Computed values

Calculations on AuLaOS (Cmme) with r²SCAN yield a volume of 19.5 Å³/atom.

Calculations on Ti2GaN (P63/mmc) (+0.75% uniaxial strain along [0001]) with HSE06 yield a calculated band gap of 0.00 eV.

Calculations on Co₅V₄Sb₅ (I4̄) ((100) biaxial strain, ε = +2%) with r²SCAN yield a calculated smallest direct gap of 1.064 eV.

Calculations on y-Y₂Si₂O₇ (sheared by +6.75% between the [001] and [010] axes) with HSE06+BSE yield a refractive index at 589 nm with excitons of 1.831. In experiments on unstrained Y2Si2O7 (phase not stated), the refractive index is 1.731 (at 589 nm, least principal value).